Neutral H at an interstitial site (H_i) in Ge2Si5C (Amm2) (32-atom cell) was studied in GFN1-xTB (tight binding), where its density of states within about 0.4 eV of the Fermi level equals 0.258 states/eV per atom.

Within HISS+SOC, a CaGeSeO6(11-20) slab (P312) (9.8 Å film) is found to have a calculated band gap of 5.11 eV.